Q: What does AM05 give for CuCaAlSe3 (space group Cm)?
A: The conduction-band effective mass is 0.20 m0.

Q: What does SCAN give for PdPt2PTe (space group No. 11)?
A: The density of electronic states g(E) within roughly 0.2 eV on either side of the Fermi level is 0.410 states/eV per atom.

Task: estimate the DFT (PBEsol) result for Cs2MoI3Br3 (space group No. 164) ((0001) in-plane biaxial strain of -2%).
Answer: density of electronic states g(E) within roughly 0.4 eV on either side of the Fermi level 0.424 states/eV per atom, spin polarization ratio near the Fermi energy 87.27 %, maximum spin magnetic moment on a single atom 1.688 Bohr magnetons, energy relative to the unstrained structure 3.586 meV atom⁻¹ and average of the two in-plane principal stresses (tension taken as positive) -0.806 GPa

Task: estimate the SevenNet-l3i5 (machine-learned potential) result for BaCdBiH (space group P4/nmm) (on the lattice of BaCdBiF).
Answer: bulk modulus B 33 GPa

Q: What does SCAN+rVV10 give for the scandium palladium antimonide Sc2PdSb3 (space group No. 115) ((001) in-plane biaxial strain of +1.5%)?
A: The atomic volume is 22.6 Å³/atom.

Task: estimate the r2SCANh result for SnPbGe4Si10 (space group Amm2).
Answer: calculated E_gap 1.02 eV

Q: What does TM give for the yttrium titanium nitride YTi2N3 (space group No. 139) ((001) in-plane biaxial strain of +2%) (remark: doubtful: the average over energy may be far from the value at the Fermi level itself, and can even change the other way)?
A: The density of electronic states g(E) within roughly 0.2 eV on either side of the Fermi level is 0.409 states/eV per atom.

Task: estimate the SevenNet-0 (machine-learned potential) result for the strontium titanium lead oxide Sr2TiPbO6 (space group No. 148).
Answer: lowest zone-center optical phonon frequency (negative if imaginary) -31.76 cm-1